Simulation summary

* Sc$_2$GaAl$_3$N$_6$ (space group P3m1, trigonal): PET-MAD-S 1.6 (machine-learned potential) VRH shear modulus G 163.2 GPa, isotropic Young's modulus in the Voigt–Reuss–Hill (VRH) scheme 397.1 GPa, c$_{11}$ 493.1 GPa, c$_{12}$ 132.7 GPa, c$_{13}$ 75.26 GPa, c$_{33}$ 550.2 GPa
* Ca$_2$CdTe$_3$ (space group P-3m1, trigonal): PET-MAD-S 1.6 (machine-learned potential) VRH shear modulus G 21.47 GPa, isotropic Young's modulus in the Voigt–Reuss–Hill (VRH) scheme 55.38 GPa, c$_{11}$ 70.94 GPa, c$_{12}$ 31.12 GPa, c$_{13}$ 29.76 GPa, c$_{33}$ 71.57 GPa
* BaPd$_2$Al (space group P6$_3$/mmc, hexagonal): SevenNet-l3i5 (machine-learned potential) VRH shear modulus G 15.69 GPa, isotropic Young's modulus in the Voigt–Reuss–Hill (VRH) scheme 43.16 GPa, c$_{11}$ 86.97 GPa, c$_{12}$ 45.04 GPa, c$_{13}$ 45.25 GPa, c$_{33}$ 76.22 GPa
* Be$_2$Cd$_2$HgSe$_5$ (space group R3m, rhombohedral): DFT-PBEsol VRH shear modulus G 19.56 GPa, isotropic Young's modulus in the Voigt–Reuss–Hill (VRH) scheme 52.64 GPa, c$_{11}$ 77.04 GPa, c$_{12}$ 38.12 GPa, c$_{13}$ 42.53 GPa
* Ta$_2$Nb$_2$Ru (space group I4/mmm, tetragonal): MACE-MPA-0 (machine-learned potential) VRH shear modulus G 75.51 GPa, isotropic Young's modulus in the Voigt–Reuss–Hill (VRH) scheme 205.7 GPa, c$_{11}$ 378.7 GPa, c$_{12}$ 204.0 GPa, c$_{13}$ 167.4 GPa, c$_{33}$ 399.6 GPa
* ScIn$_2$SbTe$_6$ (space group Pm, monoclinic): rVV10 VRH shear modulus G 13.28 GPa, isotropic Young's modulus in the Voigt–Reuss–Hill (VRH) scheme 34.86 GPa, ν$_H$ 0.313, m$_h$* (harmonic average over directions) 0.264 m_e
* In$_2$Al$_3$P$_5$ (space group I-4m2, tetragonal): PET-MAD-S 1.6 (machine-learned potential) VRH shear modulus G 40.03 GPa, isotropic Young's modulus in the Voigt–Reuss–Hill (VRH) scheme 101.7 GPa, c$_{11}$ 134.7 GPa, c$_{12}$ 29.63 GPa, c$_{13}$ 56.01 GPa, c$_{33}$ 109.5 GPa
* Y$_2$AlSi$_3$ (space group Imm2, orthorhombic): PET-OMat-S (machine-learned potential) VRH shear modulus G 32.72 GPa, isotropic Young's modulus in the Voigt–Reuss–Hill (VRH) scheme 86.30 GPa, ν$_H$ 0.319, longitudinal wave speed c$_L$ in a polycrystal 5.506 km/s, polycrystalline transverse sound velocity 2.841 km/s, elastic-constant Debye temperature T$_D$ 350.5 K
* Li$_2$CaTiO$_4$ (space group I-42m, tetragonal): BEEF-vdW VRH shear modulus G 35.25 GPa, isotropic Young's modulus in the Voigt–Reuss–Hill (VRH) scheme 90.93 GPa, c$_{11}$ 194.8 GPa, c$_{12}$ 51.51 GPa, c$_{13}$ 54.55 GPa
* SrSn$_5$ (space group P6/mmm, hexagonal): MACE-MPA-0 (machine-learned potential) VRH shear modulus G 14.78 GPa, isotropic Young's modulus in the Voigt–Reuss–Hill (VRH) scheme 39.09 GPa, c$_{11}$ 67.33 GPa, c$_{12}$ 48.49 GPa, c$_{13}$ 14.33 GPa, c$_{33}$ 54.21 GPa
* InGa$_2$AlSb$_4$ (space group R3m, rhombohedral): DFT-PBEsol VRH shear modulus G 26.38 GPa, isotropic Young's modulus in the Voigt–Reuss–Hill (VRH) scheme 67.13 GPa, c$_{11}$ 87.48 GPa, c$_{12}$ 32.06 GPa, c$_{13}$ 26.74 GPa, c$_{33}$ 96.49 GPa
* Ca$_2$PtSe (space group R-3m, rhombohedral): PET-MAD-S 1.6+D3(BJ) (machine-learned potential) VRH shear modulus G 27.97 GPa, isotropic Young's modulus in the Voigt–Reuss–Hill (VRH) scheme 70.69 GPa, c$_{11}$ 84.74 GPa, c$_{12}$ 26.03 GPa, c$_{13}$ 36.83 GPa, c$_{33}$ 79.94 GPa
* Rb$_5$AuI$_4$ (space group I4/mmm, tetragonal): PET-MAD-S 1.6+D3(BJ) (machine-learned potential) VRH shear modulus G 6.14 GPa, isotropic Young's modulus in the Voigt–Reuss–Hill (VRH) scheme 15.57 GPa, c$_{11}$ 19.55 GPa, c$_{12}$ 12.94 GPa, c$_{13}$ 1.16 GPa, c$_{33}$ 31.16 GPa
* Ga2Al2TeSe5 (space group Cm): MACE-MPA-0+D3(BJ) (machine-learned potential) VRH shear modulus G 18.33 GPa, isotropic Young's modulus in the Voigt–Reuss–Hill (VRH) scheme 47.38 GPa, largest normal-mode wavenumber at the simulation cell's Brillouin-zone center 311.9 1/cm, mixing enthalpy with respect to Cmc21 GaAlSe$_3$ and Cmc21 GaAlTe$_3$ 13.98 meV atom⁻¹, ν$_H$ 0.292
* Hg4BeSe2Te3 (space group Imm2): PET-OMat-S (machine-learned potential) VRH shear modulus G 15.83 GPa, isotropic Young's modulus in the Voigt–Reuss–Hill (VRH) scheme 42.06 GPa, ν$_H$ 0.329, longitudinal wave speed c$_L$ in a polycrystal 2.935 km/s, polycrystalline transverse sound velocity 1.483 km/s, elastic-constant Debye temperature T$_D$ 157.2 K
* Sr$_2$PdSe (space group R-3m, rhombohedral): PET-OMat-S (machine-learned potential) VRH shear modulus G 19.77 GPa, isotropic Young's modulus in the Voigt–Reuss–Hill (VRH) scheme 49.81 GPa, c$_{11}$ 59.13 GPa, c$_{12}$ 18.72 GPa, c$_{13}$ 24.40 GPa, c$_{33}$ 57.53 GPa